Simulation summary

Calculations on Tc₂C (P6₃/mmc, hexagonal) with r2SCAN yield an unscreened intraband plasma energy of 6.01 eV, a smallest principal Drude plasma energy ħω_p of 4.95 eV, a percentage of solar radiation absorbed by an opaque slab of 43 %, a visible light transmittance of a 10 nm film of 10 %, a spectral width of the hyperbolic regime of 0.16 eV and an average interband contribution to Im(ε) in the 800–2500 nm range of 12.

Calculations on Sc₅Pt₄Sn (P4/mmm, tetragonal) with r2SCAN yield an electric field gradient (EFG) V_zz at tin nuclei of -18.5 ×10²¹ V/m² and a Sn quadrupolar asymmetry parameter η_Q of 0.00.

Calculations on LuZn₃As₃ (P6₃/mmc, hexagonal) with r2SCAN yield a conduction-band density-of-states effective mass of 2.8 m0, an effective conduction band density of states (300 K) of 1.2e+20 cm^-3, an energy separation between the two lowest conduction bands of 0.00 eV, a valence-band hole effective mass of 0.38 m0, a density of states effective mass of holes of 0.64 m0 and an effective DOS N_v (T = 300 K) of 1.3e+19 cm^-3.

With HSE06, we obtain for Y₂MgGeO₆ (R3̄, rhombohedral) a calculated bandgap of 6.76 eV.